Simulation summary

We ran r2SCAN meta-GGA on an O atom (bonded to 3 In; to 4 In without the defect; 3.44 Å from the defect) at interstitial H (charge +1; as a hydroxyl; nearest metals Ga at 2.5 Å, Zn at 2.6 Å, In at 2.7 Å, In at 2.9 Å and In at 3.1 Å) in amorphous oxide with a metal composition of In:Ga:Zn = 3:1:1 (remark: not checked against measurements; a learned potential made the glass; without the cell's charged background, about 0.2 eV higher per unit of positive charge; with the core hole its sign may differ) and found that its O 1s binding energy shift in the initial-state approximation, relative to the O mean in the pristine film is -0.11 eV and its initial-state O 1s core-level shift (CLS) from the same atom's binding energy in the pristine structure is 0.18 eV. When trigonal Al3Cu2 [P-3m1, #164] (0.2 atomic percent excess aluminum) is calculated with r2SCAN + dilute-defect thermodynamics (remark: this method missed its lab check on diffusion in compounds), the in-plane (⟂ c) effective diffusion activation energy at 300 °C, Al vacancy mechanism, including formation and migration terms is 1.38 eV, the basal-plane apparent activation energy for diffusion by the Al interstitial mechanism at 300 °C, formation plus migration is 2.02 eV and the basal-plane apparent activation energy for diffusion by the Cu interstitial mechanism at 300 °C, formation plus migration is 1.86 eV. We ran HSE06 on r2SCAN geometries on an O atom (bonded to 3 In; 3.35 Å from the defect) at interstitial H (charge -1; as H on metal; nearest metals In at 1.7 Å, In at 2.2 Å, Zn at 2.3 Å, Zn at 3.4 Å and In at 3.5 Å) in amorphous oxide with a metal composition of In:Ga:Zn = 10:1:1 (remark: such values missed their lab check; a learned potential made the glass; usually not the lowest form at this charge; includes a lasting rearrangement of the glass) and found that its ¹⁷O quadrupole coupling C_Q (eQV_zz/h) is 6.43 MHz. When the reaction O-H* + HfCp(OMe)3 → O-Hf(OMe)3* + CpH (HfCp(OMe)3 = (cyclopentadienyl)trimethoxohafnium) on amorphous HfO2 with 6.7 OH per 100 Å² of surface (supercell area of 1.19 nm²) is calculated with rev-vdW-DF2//r2SCAN+rVV10 (remark: not checked against measurements; one patch of a glass that a learned potential made), the reaction energy from the separated reactants to the adsorbed products is -1.72 eV, the overall reaction energy, separated reactants to separated products is -1.36 eV, the overall energy change from isolated reactants to isolated products (with annealing of the surface) is -1.52 eV and the gaseous product desorption energy is 0.36 eV. We ran transition-state theory on ωB97M-V//r2SCAN+rVV10 on bis(ethylcyclopentadienyl)ruthenium adsorbed on methylated a-SiO2 (SiOCH model) with 2.8 Si-CH3 and 1.4 OH per nm² (at a gas pressure of 10 Pa, in a 1.45 nm² simulation cell) (remark: not checked against measurements; one patch of a glass that a learned potential made; the slab may have a lower form) and found that its base-10 logarithm of the equilibrium fractional coverage of the intact adsorbate at 250 °C, without reactions is -5.5. We ran DFT (PBEsol) on Pb-doped tetragonal (P42/nmc) ZrO2 with Pb on 6.25% of cation sites and compensating vacancies on 3.12% of O sites (zero external stress, random alloy modelled by one Zr30Pb2O62 SQS) (remark: not checked against measurements; the tetragonal cell is distorted, and is tetragonal only on average) and found that its average high-frequency dielectric constant ε∞ is 5.67. When an H atom (neighbours Zn at 1.78 Å (which has 4 O); nearest O at 2.42 and 2.43 Å) with the most spin in its sphere at interstitial H (charge 0; as H on metal; nearest metals Zn at 1.8 Å, Ga at 2.5 Å, Ga at 2.9 Å, Ga at 3.0 Å and Ga at 3.1 Å) in amorphous In-Ga-Zn oxide (In:Ga:Zn = 1:2:1) is calculated with LAK on r2SCAN geometries (remark: a learned potential made the glass; this form is never the stable one in HSE06), the ¹H a_iso is 1119 MHz, the ¹H hyperfine interaction along the principal axis of weakest coupling is 1117 MHz, the middle eigenvalue of the ¹H hyperfine matrix (ordered by magnitude) is 1118 MHz and the ¹H hyperfine coupling tensor principal component (largest in magnitude) is 1123 MHz. When the gas-phase dissociation ZnMe(tBu) → ZnMe + tBu is calculated with PBE0-D3(BJ)//ωB97X-D3(BJ) (remark: not checked against measurements), the ΔE_diss(0 K) is 2.36 eV. We ran r2SCAN+rVV10//rev-vdW-DF2 on CH3OH adsorbed on Al/Rh-terminated RhAl(110) (remark: the same calculation in rev-vdW-DF2 missed its lab check on binding energies) and found that its adsorption free energy in the harmonic approximation at 200 °C and 10 Pa is 0.39 eV, its adsorption free energy in the harmonic approximation at 300 °C and 10 Pa is 0.62 eV and its adsorption free energy in the harmonic approximation at 400 °C and 10 Pa is 0.85 eV. When B at the (11-23)[1-100] symmetric tilt grain boundary in hcp Ru (interstitial, 1.21 solute atoms per nm²) is calculated with r2SCAN + Landauer transport (remark: this method missed its lab check on pure metals' clean boundaries; may not be converged), the excess specific resistance relative to the clean boundary is 0.009 fΩ m², the area-normalized resistance is 0.658 fΩ m², the average electron reflection coefficient is 53.4 % and the specific Landauer conductance (per unit area) is 0.8117 ×10¹⁵ S/m². When one rhodium atom incorporated on the nickel sublattice of NiSi2 at 3.8 Å below the silicon-terminated (111) face is calculated with rev-vdW-DF2, the Δz of Rh from the topmost clean-surface atoms (positive outward) is -3.79 Å, the shift of Rh from its lattice site is 0.02 Å, the r(Rh–nearest Si) is 2.41 Å, the Bader charge of the rhodium atom is -1.53 e and the maximum host-atom displacement Δr_max is 0.11 Å. When Mn at the Y position in YAl3N4 [Cm] (ordered alloy) is calculated with r2SCAN meta-GGA, the nearest-neighbour Mn–N distance, charge state -1 is 2.02 Å and the Mn dopant offset from the lattice site at q = -1 is 0.06 Å. We ran scalar-relativistic MP2 on an isolated pair of neutral V and Nb atoms (lowest electronic state found, relative to the separate atoms) (remark: not checked against measurements; less sure, as one determinant describes the pair poorly) and found that its interaction potential at an internuclear distance of 0.7 Å is 522.0 eV. When the reaction 2 Ni(dmap)2(g) + 2 SiCl4(g) → Ni2Si(s) + 2 CH3N(CH3)CH2C(CH3)O(g) + 2 CH3NCH2(g) + SiCl2(g) + 3 C2H2(g) + 6 HCl(g) + 2 H2O(g) (dmap: 1-dimethylamino-2-propoxide) is calculated with RPBE//rev-vdW-DF2 (remark: this method missed its lab check, putting depositions too far uphill), the electronic contribution to the reaction energy is 11.70 eV, the thermodynamic driving force as ΔG of reaction at 200 °C, each gas at 1 bar is 0.35 eV, the thermodynamic driving force as ΔG of reaction at 300 °C, each gas at 1 bar is -1.72 eV and the thermodynamic driving force as ΔG of reaction at 400 °C, each gas at 1 bar is -3.79 eV. We ran dielectric-dependent r2SCAN hybrid on r2SCAN geometries on the perfect screw dislocation in GaAs [F-43m] (Burgers vector 1/2⟨110⟩, line along ⟨110⟩, core structure: glide set, reconstructed with a double period, dipole array with cores 20 Å apart) (remark: the same calculation in HSE06 missed its lab check) and found that its highest occupied electronic state referenced to the bulk valence band edge (bulk Eg = 1.37 eV) is 0.15 eV and its lowest unoccupied level relative to the bulk VBM (bulk band gap 1.37 eV) is 1.17 eV. When WS2 (2H polytype, P63/mmc) containing 7.7×10²⁰ V atoms per cm³ on 4.17% of its W lattice sites (bulk layered host at its undoped r2SCAN+rVV10 lattice constants, regularly spaced neutral dopants, without spin-orbit effects) is calculated with HSE06 on r2SCAN+rVV10 geometries (remark: this method missed its lab check), the calculated bandgap shift upon doping, measured between the host-like band edges is -0.092 eV. When S-for-Ge substitution in suspended single-layer GeS with puckered (phosphorene-like) structure is calculated with r2SCAN+rVV10 (remark: the same atoms are lower as another defect; one charge is never the lowest in HSE06 (negative U); such values missed their lab check), the (0/1−) acceptor level above the valence band is 1.32 eV, the (0/1−) acceptor level below the conduction band is 0.66 eV and the (0/-1) charge transition level relative to the vacuum level is -4.01 eV. When a Mg atom (in C5H5Mg; bonded to 5 C, and to 3 O of the surface) of the adsorbed product of the step O-H* + MgCp2 → O-Mg(C5H5)* + CpH on hydroxylated MgO(111), with 13.1 bridging OH per nm² (coverage 1.09 per nm²) is calculated with PBEsol ΔSCF on r2SCAN+rVV10 geometries (remark: not checked against measurements; the product may have lower forms), the core-level Mg 2p3/2 binding-energy shift (relative to Mg bonded to 10 C in gaseous MgCp2) is -3.97 eV. We ran r2SCAN meta-GGA on P_Si at the (211) twin boundary in C11b WSi2 (one solute per 0.85 nm² of boundary area) (remark: not checked against measurements) and found that its energy of the solute at its most stable segregation site minus that on a substitutional site in bulk WSi2 is -0.56 eV. We ran ωB97X-D3(BJ) on gaseous Al(vinyl)2⁻ (singlet, anion of: divinylaluminium) and found that its Al–C distance (center to ligand) is 2.052 Å and its θ_C-Al-C is 97 deg. We ran PBE0-D3(BJ)//ωB97X-D3(BJ) on the gas-phase dissociative electron attachment e⁻ + WF2Cl4 → WFCl4 + F⁻ (remark: not checked against measurements) and found that its thermochemical threshold at 0 K is 0.64 eV. When F at the bcc-Mo Σ17 (530)[001] symmetric tilt grain boundary (one solute per 0.87 nm² of boundary area) is calculated with r2SCAN meta-GGA (remark: only its sign was checked against measurements), the solute-induced change in the work of separation per solute atom in the Rice-Wang model, lowest-energy site on either fracture surface (negative = embrittling) is -3.27 eV and the Δ(2γ_int), solute at its most stable site on either fracture surface is -0.60 J/m². We ran transition-state theory on HSE06-D3(BJ)//r2SCAN+rVV10 with a ωB97M-V cluster correction on the reaction H* + H* → H2(g) (recombinative desorption) with one atom from each of two neighbouring top atoms that aren't dimerised (GeH-H and GeH-H) on H-covered Si(001)-2×1, with its top layer of Ge (2.36 nm² cell) (remark: r2SCAN+rVV10 missed its lab check on barriers; a lower path may exist) and found that its lg(k/s⁻¹) at 400 °C is -2.5, its lg(k/s⁻¹) at 600 °C is 1.4, its lg(k/s⁻¹) at 800 °C is 3.8 and its lg(k/s⁻¹) at 1000 °C is 5.5. We ran rev-vdW-DF2 on Ru in place of one N atom 4.3 Å below the TiN(100) surface (remark: this method missed its lab check on pure metals) and found that its substitution energy (Ru taken from solid Ru, N returned to gaseous NH3 minus 3/2 H2) is 7.59 eV.